| compound | symmetry | system | functional | remark | result |
|---|---|---|---|---|---|
| MgBrI | - | Te substituting for I in a sheet, 1 in 12 | HSE06 | - | calculated width of the largest electronic gap close to EF 3.188 eV; calculated highest occupied to lowest unoccupied eigenvalue gap 0.712 eV; total magnetic moment per cell 1 μB; maximum spin magnetic moment on a single atom 0.393 μB |
| 2H-I2Pb | - | neutral interstitial Cu atom (Cu(i)), -3% biaxial (0001) strain, 27-atom supercell, Pb-rich conditions | LDA | doubtful: it includes the strain energy of another functional's geometry | E_form 1.69 eV |
| In4TeSe2S | P3m1 | Al substituting for In (site 2 of 4), 1 in 16 | PET-MAD-S 1.6+D3(BJ) (machine-learned potential) | - | substitutional energy -0.19 eV |
| Mg4PdZn | No. 12 | (100)-oriented surface, d_slab = 20.2 Å | PBE | - | electronic density of states near the Fermi level (within about 0.2 eV) 0.354 states/eV per atom |
| ordered K0.5Na0.5H | No. 123 | (110)-oriented surface, d_slab = 10.3 Å | PBEsol | - | ionization potential (IP) 3.71 eV |
| InSbSeTe2 | No. 8 | neutral Sb vacancy (V(Sb)) (site 1 of 2), 30 atoms per supercell, pure elements as reference | MACE-MPA-0+D3(BJ) (machine-learned potential) | - | E_form 1.42 eV |
| TlGaTe2 | I4/mcm | (100) surface, 8.4 Å film | LDA | doubtful: it includes the strain energy of another functional's geometry | surface energy 0.26 J/m2 |
| B2FeNi | No. 31 | (100)-oriented surface, d_slab = 9.2 Å | PBEsol | doubtful | surface energy 3.38 J/m2 |